| formula | space group | functional | bulk modulus B0 [GPa] |
|---|---|---|---|
| Sr2LaAu6 | P6/mmm, #191 | DFT (r2SCAN) | 67 |
| NbNi3Pd2 | Cmmm, #65 | DFT (r2SCAN) | 210 |
| Sr4Al6MoO16 | I-4m2, #119 | DFT (r2SCAN) | 94 |
| Hf6Zn23Si | Fm-3m, #225 | DFT (r2SCAN) | 118 |
| α-Bi2Ti4O11 | - | DFT (r2SCAN) | 125 |
| ZnFeF5 | P21/c | r2SCAN+U | 27 |
| ErPtGe2 | Immm | DFT (r2SCAN) | 127 |
| Ba2CuAu3Ge4 | P-4m2, #115 | DFT (r2SCAN) | 74 |
| C8H18Cl2Cu2S2 | P21/c | r2SCAN+rVV10 | 28 |
| BaBiAs2 | C2/m | r2SCAN+rVV10 | 36 |
| Ba2IrPtIn4 | Amm2, #38 | DFT (r2SCAN) | 51 |
| La3CeO6 | R-3, #148 | r2SCAN+U | 119 |